{"formula": "a-Zr33.33O66.67", "case": "substitutional selenium on the oxygen site, averaged over sites", "xc": "DFT-HSE06", "remark": "this method missed its lab check; a learned potential made the glass", "ε_vert(+2→+1) − E_VBM [eV]": 4.77, "vertical defect level below Ec, charge state +2 to +1 [eV]": 0.43, "ε_vert(+1→+2) − E_VBM [eV]": 0.66, "vertical defect level below Ec, charge state +1 to +2 [eV]": 4.55, "ε_vert(+1→0) − E_VBM [eV]": 3.30, "vertical defect level below Ec, charge state +1 to 0 [eV]": 1.91}